Simulation summary

| formula | space group | method | remark | mixing enthalpy with respect to C2/m SrZn2F6 and C2/m SrZn2Cl6 [meV/atom] |
|---|---|---|---|---|
| SrZn2Cl2F4 | Cm | PBEsol | doubtful: the cell and its end members may not have kept one structure | 26.89 |